chlorinated monoclinic HfO2(-111), with 2.3 terminal Cl and 6.9 bridging Cl per nm², recoil ejection of HfCl3 from the surface, kick along the outward normal to the group HfCl3 as a whole with ligands that it shared with its neighbours, which has 4 Hf-O and 5 Cl-Hf bonds to the surface and whose Hf lies 2.16 Å below the highest atom, 1.31 nm² cell at 0 K, one trajectory after a recoil of 17.21 eV
functional: r2SCAN molecular dynamics
remark: may be off, as the trajectory didn't conserve energy well
force pulling the HfCl3 back (at 15.9 fs): 6.78 eV/Å
force pulling the HfCl3 back (at 32.57 fs): 5.47 eV/Å
force pulling the HfCl3 back (at 52.89 fs): 3.78 eV/Å
force pulling the HfCl3 back (at 73.44 fs): 4.42 eV/Å
force pulling the HfCl3 back (at 97.57 fs): 3.53 eV/Å
force pulling the HfCl3 back (at 124.53 fs): 3.15 eV/Å